DFT results

| Compound | Case | Method | Remark | Thermodynamic charge-state transition energy (+2/+1) from the valence band top of GaAs [eV] | Thermodynamic charge-state transition energy (+1/0) from the valence band top of GaAs [eV] |
|---|---|---|---|---|---|
| Ga_As defect near the interface between Al2O3 and As-terminated GaAs(001) | 1.5 Å into the GaAs from interface 2, the lower As-terminated (001) face of GaAs against Al2O3, at a site bonded to 1 Al + 1 As + 2 Ga | HISS | one site in one model; a metastable level in HSE06; includes a wider rearrangement of the stack; not converged with the cell's size; the same calculation in HSE06 missed its lab check | 0.56 | 0.46 |